Computed values

HISS+SOC gives the (010) VWMo2Si8 surface (No. 35) (3.9 Å thick film) a work function of 4.63 eV.

LDA gives the (001) ZrTaSi surface (No. 139) (14.6 Å thick film) a work function of 2.94 eV.

HSE06 gives the (101) surface of Sr2Pd (I4/mcm) (10.1 Å film) a work function of 2.59 eV.

r²SCAN gives the (10-10) RhCo surface (No. 164) (6.8 Å thick film) (remark: doubtful: this method may have relaxed the cell to another structure than the given one) a work function of 4.75 eV.

r²SCAN+rVV10 predicts that an ultrathin sheet of Ag2CrBr6 (No. 148) (2-layer slab) has a work function of 6.53 eV.

r²SCAN gives a (110) thin film of PdAu8 (around 12 Å thick, {100} surface in the parent cubic setting, substitutional Cu on the outermost Au sites) a work function of 4.26 eV.

r²SCAN predicts that the (110) Pt5Al surface (No. 123) (7.9 Å thick film) has a work function of 5.35 eV.

BEEF-vdW predicts that a (100) film of Hf3Al2 (about 11 Å thick, with Sn for the outermost Al) has a work function of 4.13 eV.

r²SCAN predicts that the (010) ordered Ge2.5Si1.5C surface (No. 44) (3.6 Å thick film) has a work function of 4.42 eV.

HSE12+SOC gives the (010) MoIr5 surface (No. 12) (5.8 Å thick film) a work function of 5.13 eV.

r²SCAN+SOC predicts that the (110) MgAu2Sn surface (No. 225) (7.1 Å thick film) has a work function of 4.43 eV.

HSE06 predicts that the (10-11) surface of CaPt6B2 (P6/mmm) (3.6 Å film) has a work function of 4.71 eV.

LDA predicts that the (010) surface of MnFe2Ga (Immm) (6.0 Å film) has a work function of 4.89 eV.

SOGGA predicts that the (100) BaAg2Al2 surface (No. 129) (9.2 Å thick film) has a work function of 3.31 eV.

HSE06 gives the (11-20) LaCrAs2 surface (No. 166) (6.0 Å thick film) a work function of 3.65 eV.

LDA predicts that the (010) Ba3MgGe2 surface (No. 72) (7.7 Å thick film) has a work function of 2.17 eV.

WC gives a (10-11) film of Pt2PdIn4 (about 7 Å thick (on the ordered crystal's own axes), with Ga for the outermost In) a work function of 4.55 eV.

HSE06 predicts that a (10-11) thin film of Y4Rh2Au (slab thickness of about 12 Å, surface indexed in the ordered cell) has a work function of 2.91 eV.

r²SCAN+D3(BJ)-ATM gives the (11-20) surface of niobium gallium carbide (Nb2GaC) (No. 166) (6.2 Å thick film) a work function of 3.59 eV.

r²SCAN gives the (10-10) surface of YbHg3 (P63/mmc) (11.2 Å film) a work function of 3.28 eV.

r²SCAN predicts that a (101) thin film of TaRu3Ge2 (slab thickness of about 11 Å, surface indexed in the ordered cell) has a work function of 4.60 eV.

SOGGA gives the (11-20) RuNiCu2 surface (No. 160) (7.7 Å thick film) a work function of 4.46 eV.

PBEsol gives the (001) FePdSb4 surface (No. 14) (12.8 Å thick film) a work function of 4.19 eV.

HSE06 gives the (11-20) ZrNiCuAl surface (No. 187) (8.3 Å thick film) a work function of 4.16 eV.